DFT results

According to r²SCAN, the He interstitial (Heᵢ) in Cu₄ScP₂ (P4₂/mnm, tetragonal) has a difference in total cell magnetic moment (with minus without one interstitial He atom) of 0.00 μ_B. At the r²SCAN level, the He interstitial (Heᵢ) in RuNa₂O₃ (C2/c, monoclinic) shows a difference in total cell magnetic moment (with minus without one interstitial He atom) of 0.00 μ_B. According to r²SCAN, the He interstitial (Heᵢ) in Zr₇LaRbO₁₆ (R3, rhombohedral) has a difference in total cell magnetic moment (with minus without one interstitial He atom) of 0.00 μ_B. According to r²SCAN, interstitial He in Lu6Hf2WC8 (P-31m) has a difference in total cell magnetic moment (with minus without one interstitial He atom) of -0.88 μ_B. According to r²SCAN, interstitial He in CaPd2O5 (Cmcm) has a difference in total cell magnetic moment (with minus without one interstitial He atom) of 0.00 μ_B. At the r²SCAN level, the He interstitial (Heᵢ) in Al₂Pt₂Ir₃Zr₂RbAs₂ (P-3m1, trigonal) shows a difference in total cell magnetic moment (with minus without one interstitial He atom) of 0.00 μ_B. According to r²SCAN, interstitial He in FePtP6 (C2/m) has a difference in total cell magnetic moment (with minus without one interstitial He atom) of 0.00 μ_B. At the r²SCAN level, interstitial He in MgSnN2 (Pna21) shows a difference in total cell magnetic moment (with minus without one interstitial He atom) of 0.00 μ_B. At the r²SCAN level, interstitial He in Na2CrO3 (Cc) shows a difference in total cell magnetic moment (with minus without one interstitial He atom) of 0.00 μ_B. At the r²SCAN level, the He interstitial (Heᵢ) in Ru₃Ge₄As₃ (Im-3m, cubic) shows a difference in total cell magnetic moment (with minus without one interstitial He atom) of 0.00 μ_B.